Calculated properties

crystal & space group & method & result \\
\hline
LiBeB14 & Imma & r2SCAN & number of electrons in occupied 2p states per B atom 2.4; E$_{F}$-referenced center of mass of the occupied B 2p partial DOS -4.53 eV \\
AgIn6Ga3 & P21/c & r2SCAN & number of electrons in occupied 4s states per Ga atom 1.2; E$_{F}$-referenced center of mass of the occupied Ga 4s partial DOS -5.85 eV; number of electrons in occupied 4p states per Ga atom 2.1; E$_{F}$-referenced center of mass of the occupied Ga 4p partial DOS -3.57 eV \\